According to DFT-r2SCAN, a Mg-for-Ti substitution in anatase TiO2 (I4_1/amd, tetragonal) (charge 0) (remark: such values missed their lab check, which had only other elements; metastable, as the same atoms form a lower defect) has an initial-state Ti 2p core-level binding-energy shift relative to the perfect crystal, averaged over 3 atoms 3.0 Å from the defect center of -0.20 eV, an initial-state ΔBE(Ti 2p) vs. defect-free crystal (single atom at r = 3.2 Å from defect center) of -0.46 eV, a Ti 2p binding energy shift from the defect-free crystal in the initial-state approximation, for one atom 3.7 Å from the defect centre (lower value of 2 site types at this distance) of -0.26 eV and a mean Ti 2p BE shift vs. defect-free bulk in the initial-state approximation (2 atoms 3.7 Å from the defect centre, higher-valued of 2 groups at this distance) of -0.20 eV.
According to DFT-HSE06, an O atom (bonded to 2 Si at 1.61 Å with an angle of 138°; 5.4 Å into the amorphous SiO2 from the interface at the C face (000-1) of 4H-SiC) in a stack of SiO2 on the polar faces of 4H-SiC (model 2) (remark: one small model of the interface) has a ground-state IAO charge of O of -0.92 e.
At the RPBE level, AlRu (Pm-3m, cubic) (in uniaxial strain normal to (100), lateral lattice held) (remark: the structure may change to another form before the highest stress; past the first instability in r2SCAN) shows a true axial stress σ_t under 42% tensile strain of 33.5 GPa, a true axial stress σ_t under 45% tensile strain of 34.1 GPa, a true axial stress σ_t under 48% tensile strain of 34.5 GPa, a true axial stress σ_t under 51% tensile strain of 34.8 GPa, a true axial stress σ_t under 54% tensile strain of 34.9 GPa and a true axial stress σ_t under 57% tensile strain of 34.7 GPa.
At the rev-vdW-DF2 level, scission of surface-bound MoO(OH)I2 into surface-bound MoOI2 and OH on Mo(111) (remark: this method puts whole depositions too far uphill; a bond is so stretched that an adsorbate may be little more than its pieces) shows an energy change of the surface reaction, each species adsorbed on its own of 0.11 eV.
According to r2SCAN+rVV10, an inhibitor layer of hexanethiol (bound by HexSH → C6H13S* + ½ H2) on bare TiN(100) (1.78 nm² cell) (remark: this method missed its lab check on layers' densities and losses) has a ΔE_rxn per added molecule, 0 → 0.6 nm⁻² of -1.79 eV, a ΔE_rxn per added molecule, 0.6 → 1.1 nm⁻² of -1.94 eV, a ΔE_rxn per added molecule, 1.1 → 1.7 nm⁻² of -1.89 eV, a ΔE_rxn per added molecule, 1.7 → 2.2 nm⁻² of -1.84 eV, a ΔE_rxn per added molecule, 2.2 → 3.4 nm⁻² of -1.51 eV and a ΔE_rxn per added molecule, 3.4 → 3.9 nm⁻² of -1.49 eV.
According to transition-state theory on rev-vdW-DF2 on r2SCAN+rVV10 geometries, one Cl2 molecule in fluorinated silicate glass (SiOF) containing 7 at.% F (Si36F8O68 cell) (remark: not checked against measurements; the glass is a bond-switching model; may hold only below about 10^4 Pa; uncertain by an order of magnitude or more; a real film may be far more permeable) has a base-10 logarithm of the dilute-gas permeability P in mol/(m s Pa) at 25 °C, median across 5 cells of -35.0.
According to r2SCAN+rVV10, Rh_2/m-HfO2(-111) (clean surface) (lowest form found, unreacted with the surface) (remark: this method missed its lab check; rests on an intact structure that is metastable against reacting with the surface) has an energy gain per atom on clustering of isolated adatoms (positive if clustering is favorable) of 0.66 eV and a reaction energy for cluster(N) → cluster(N−1) + isolated adatom, all adsorbed of 1.32 eV.
At the HSE06 on r2SCAN+rVV10 geometries level, monoclinic (P21/c) Hf0.5Zr0.5O2 with Ca on 3.12% of the cation sites and compensating vacancies on 1.56% of the O sites (clamped to the polar phase's (001) plane at +3% biaxial strain, in its own lowest orientation, one quasi-random Zr16Hf15CaO63 cell) (remark: not checked against measurements) shows an energy of the highest filled state with respect to the polar Pca2_1 film's, with the anions as the alignment reference of 0.00 eV and a lowest unoccupied level relative to that of the polar Pca21 film, aligned at the anions of 0.34 eV.